| formula | space group | case | method | remark | conduction band minimum below the vacuum level [eV] |
|---|---|---|---|---|---|
| (112̄0) AgGaO₂ surface | P3m1 | 7.8-Å-thick slab | DFT (PBEsol) | - | 5.26 |
| MoSeTe | Cm | sheet, 2 layers | r²SCAN+rVV10 | doubtful | 3.50 |
| (010) In₃P₂Sb surface | Imm2 | 19.3-Å-thick slab | DFT (PBE) | - | 4.25 |
| (001) rutile GeO₂ surface | P4₂/mnm | 4.3-Å-thick slab | DFT (PBE) | - | 6.18 |